1. amorphous 2:1:2 indium-gallium-zinc oxide, O atom (of those within 4 Å) whose 1s level changes most at an O vacancy (charge +2): HSE06 ΔSCF on r2SCAN geometries (remark: not checked against measurements; a learned potential made the glass; without the cell's charged background, about 0.2 eV higher per unit of positive charge; some sites include a lasting rearrangement of the glass) core-level O 1s binding-energy shift (relative to its element's mean in the defect-free film, mean over the 3 sites where it's bonded to 3 In and 1 Zn) 0.58 eV, core-level O 1s binding-energy shift (relative to its element's mean in the defect-free film, mean over the 4 sites where it's bonded to 1 In, 1 Ga and 1 Zn) 0.86 eV
2. WSi$_{2}$ (I4/mmm), Y diffusion via vacancies, on W's site, paired with a vacancy of W: PBEsol on r2SCAN geometries (remark: not checked against measurements; may not be converged with the cell's size) solute-vacancy binding energy (positive if they attract) 0.25 eV
3. Cu$_{3}$Sn (Pmmn), D0a structure, axes b < c < a, in shear on (010) along [100], other stresses relaxed: DFT-r2SCAN strain energy (at 19.2% shear strain) 68.8 meV/atom, strain energy (at 21% shear strain) 77.2 meV/atom
4. Cu substituting for W at the coincidence interface of tetragonal WSi$_{2}$(110) with Si-terminated 3C-SiC(111), one solute atom per 0.71 nm², matched at 4:9 surface cells, rotated by 0.2°, SiC strained by -1.7% and -2.5%: DFT-r2SCAN (remark: not checked against measurements; an idealized interface, with no sites tried inside the SiC) segregation energy from a substitutional site in bulk WSi2 (negative if bound) (most stable site) -1.99 eV
5. amorphous indium gallium oxide with an atomic In:Ga ratio of 3:1, defect-free, quenched sample 8: LAK ΔSCF on r2SCAN geometries (remark: such values missed their lab check; a learned potential made the glass) change in the mean binding-energy difference O 1s less In 3d (relative to crystalline In2O3) -0.04 eV, change in the mean binding-energy difference O 1s less Ga 2p (relative to crystalline β-Ga2O3) -0.47 eV
6. amorphous 2:1:3 indium-gallium-zinc oxide, In atom (bonded to 6 O; 3.85 Å from the defect) at an O vacancy (charge +2; the missing O was bonded to 2 In and 1 Zn; nearest metals In at 2.3 Å, In at 2.5 Å, Zn at 2.8 Å, Ga at 2.9 Å and Ga at 3.0 Å): DFT-r2SCAN (remark: such values missed their lab check, which had only other elements; a learned potential made the glass) quadrupole coupling C_Q of ¹¹⁵In -132 MHz, field-gradient asymmetry η 0.77
7. W/Cu(111) (single W adatom, 0.25 ML N): r2SCAN+rVV10 (remark: this method missed its lab check on metal adatoms; the added element's arrangement is assumed; one such structure, met by chance) adsorption energy from the free atom, once it has entered or rearranged the surface -10.761 eV
8. hydroxylated (101) face of α-cristobalite SiO$_{2}$ with 4.9 OH nm⁻² present as single silanols, band of the torsion of OH bonded to Si (mixed with the bend of OH bonded to Si; the higher in wavenumber of 2 such; one mode per cell) at the reacting site after the step Hf-O-H* + SiH(NMe2)3 → Hf-O-SiH(NMe2)2* + HNMe2 (earlier: HfCl4 binds at O-H and loses Cl as HCl, then H2O replaces the grafted group's Cl with OH, releasing HCl (three times)), 1.6 nm² cell: r2SCAN+rVV10 (remark: the product may have lower forms) share of the named motion in the band 51 %
9. oxidation of the Si-Si bond in the silicon cluster model Si(SiH$_{3}$)$_{2}$(OH)-SiH$_{3}$ by H$_{2}$O$_{2}$ in aqueous solution, 4 further explicit waters, etchant at 1 mol/L, multistep oxidation: r2SCAN-D4/SMD//B3LYP-D4 (remark: this method missed its lab check; in ωB97M-V/SMD it lies below a neighboring minimum, so is no barrier from that side) Gibbs energy of the first transition state relative to the separated reactants (Si-O forms and H transfer, 25 °C) 61.0 kJ/mol
10. monoclinic HfO$_{2}$, Sn$_{\mathrm{Hf}}$–C$_{\mathrm{O}}$, on the O site with 3 Hf neighbours at a mean 2.08 Å, net spin 1 μB at charge +3 and 0 μB at charge +2: HISS (remark: it has rearranged away from the named sites; one charge is never the lowest (negative U); such values missed their lab check) vertical emission energy if radiative (electron capture at charge +3) 2.40 eV, vertical photoionization energy (electron release from charge +2) 5.24 eV
11. freestanding (100)-oriented ZrO$_{2}$ thin film 6 cation layers thick, cut from the ferroelectric orthorhombic Pca2_1 phase, polar axis c, 1×2 cell, bare, doped with 1 Ce for Zr per 51 Å² cell, dopants in the outermost cation layer: r2SCAN+rVV10 (remark: not checked against measurements; the k-mesh can miss a band edge) ionisation energy (face near the dopants) 7.39 eV, ionisation energy (far face) 7.58 eV, electron affinity (face near the dopants) 5.27 eV, electron affinity (far face) 5.47 eV, computed band gap (counting any surface states) 2.11 eV
12. WC (P$\bar{6}$m2), migration of the Cl interstitial, at rest Cl takes a site of C and pushes that atom out, in the fastest direction, nearly isotropic, under 1 bar of Cl2, as if the solution stayed dilute and no compound formed: r2SCAN+rVV10 + harmonic transition-state theory on rescaled r2SCAN geometries and vibrations (remark: not checked against measurements; the small cell strains the interstitial, raising its energy; the small cell strains the saddle, raising its energy; a lower path may have been missed) log10 of the permeability in atoms/(m s) (100 °C) -162.7, log10 of the permeability in atoms/(m s) (400 °C) -82.3, log10 of the permeability in atoms/(m s) (800 °C) -44.9
13. bare Ge(100) slab with p(2×2) dimer buckling, Cl atom (bonded to Si; Cl-Si 2.23 Å) of intact adsorbed Si2Cl6, coverage 0.78 per nm²: PBEsol ΔSCF on r2SCAN+rVV10 geometries (remark: not checked against measurements; at best metastable, as a reacted form is lower) core-level Cl 2p3/2 binding-energy shift (relative to Cl bonded to Si in gaseous Si2Cl6) -3.56 eV
14. reaction cyclo[C(CH2CH3)(Si)CHCHCHCH]* → (EtCp)* + Si* on Co/Si-terminated CoSi2(110): harmonic transition-state theory on optB88-vdW//rev-vdW-DF2 (remark: the same calculation in rev-vdW-DF2 missed its lab check on barriers) log10 of the forward rate constant in s⁻¹ (200 °C) 6.6, log10 of the forward rate constant in s⁻¹ (300 °C) 7.7, log10 of the forward rate constant in s⁻¹ (400 °C) 8.4, log10 of the backward rate constant in s⁻¹ (300 °C, per site at unit coverages) 7.6
15. amorphous gallium zinc oxide with an atomic Ga:Zn ratio of 5:1, Ga atom (bonded to 5 O; 3.86 Å from the defect) at interstitial H (charge -1; as H on metal; nearest metals Ga at 1.6 Å, Zn at 2.0 Å, Ga at 3.1 Å, Zn at 3.1 Å and Zn at 3.2 Å): HSE06 on r2SCAN geometries (remark: such values missed their lab check; a learned potential made the glass; usually not the lowest form at this charge; includes a lasting rearrangement of the glass) quadrupole coupling C_Q of ⁷¹Ga 12.4 MHz
16. amorphous In-Zn oxide (In:Zn = 1:2), O atom (bonded to 2 In and 2 Zn at 1.98 to 2.23 Å), defect-free, quenched sample 6: r2SCAN with semicore states (remark: such values missed their lab check; a learned potential made the glass) quadrupole coupling C_Q of ¹⁷O 4.42 MHz
17. PtAl$_{2}$ (Fm$\bar{3}$m), In impurity, rich limits set by the pure elements or spontaneous vacancies, ignoring other compounds: RPBE on r2SCAN geometries (remark: the same calculation in r2SCAN missed its lab check) equilibrium activation energy of diffusion by Al vacancies, from its most stable site (Pt-rich) 1.49 eV, equilibrium activation energy of diffusion by Al vacancies, from its most stable site (Al-rich) 3.24 eV
18. the first intermediate in the aqueous cleavage of the Ti-N bond of Ti(NH2)3-NHTi(NH2)3 (a cluster model of a nitrogen-rich nitride of Ti) by HO2⁻ (keeping its O-O bond), 3 further explicit waters, etchant at 1 mol/L, a path on which the metal first binds the new group; at this point: with the bond whole and a new group other than water on the metal: ωB97M-V/SMD//B3LYP-D4 Ti-N Wiberg bond order (bond to the leaving group) 0.49, intrinsic atomic orbital charge on the central Ti 1.29 e, intrinsic atomic orbital charge on the leaving N -0.94 e
19. ZrSi2 (Cmcm), Ru on Zr's site, rich limits set by the pure elements or spontaneous vacancies, ignoring other compounds: DFT-r2SCAN (remark: not checked against measurements) solution energy (Zr-rich, Ru from bulk Ru) 2.21 eV, solution energy (Si-rich, Ru from bulk Ru) 0.63 eV
20. MoC (P$\bar{6}$m2), point defect F$_{\mathrm{i}}$, another low site, F takes a site of C and pushes that atom out, F next to 6 Mo and 3 C, host C displaced off the lattice sites, 0.43 Å from the nearest ideal C site: DFT-r2SCAN (remark: not checked against measurements) relative energy (above r2SCAN's most stable site, which has F next to 3 Mo and 6 C; without zero-point energy) 0.11 eV
21. reaction Al(Me-amd)Cl* → AlCl* + Me-amd* on Al-terminated NiAl(100), Me-amd: N,N'-dimethylacetamidinate: RPBE//rev-vdW-DF2 activation barrier from the adsorbed reactant 0.47 eV
22. bare β-Ga2O3(010), O atom (bonded to H and C, and to Ga of the surface; donating an H bond to O) of intact adsorbed hexafluoroacetylacetone (enol), coverage 0.73 per nm²: HSE06 ΔSCF on r2SCAN+rVV10 geometries (remark: not checked against measurements; the surface is metastable, as it has a lower form; at best metastable, as a reacted form is lower; a bond of the surface opens) core-level O 1s binding-energy shift (relative to O bonded to H and C in gaseous Hhfac) -0.90 eV
23. bilayer of H-WSTe (Te-W-S from the bottom) on H-WSTe (S-W-Te from the bottom) sliding from AbA BaB to AbA CbC stacking, sites lettered from the bottom, anions in capitals: DFT (LDA) (remark: not checked against measurements) lattice constant (fixed at the lone layer's) 3.300 Å, sliding barrier (out of AbA BaB stacking) 67.25 meV per unit cell, sliding barrier per area (out of AbA BaB stacking) 7.132 meV/Å², sliding barrier (out of AbA CbC stacking) 0.08 meV per unit cell, peak interlayer shear stress (out of AbA BaB stacking) 1262 MPa
24. amorphous indium zinc oxide with an atomic In:Zn ratio of 1:5, O atom (bonded to 1 In and 3 Zn; 3.03 Å from the defect) at interstitial H (charge -1; as H on metal; nearest metals Zn at 1.7 Å, Zn at 1.7 Å, Zn at 2.6 Å, In at 2.6 Å and In at 3.3 Å): DFT-r2SCAN (remark: not checked against measurements; a learned potential made the glass; usually not the lowest form at this charge; without the cell's charged background, about 0.2 eV higher per unit of positive charge; with the core hole its sign may differ) initial-state O 1s binding-energy shift (relative to its element's mean in the defect-free film) -0.26 eV, initial-state O 1s binding-energy shift (relative to the same atom without the defect) 0.09 eV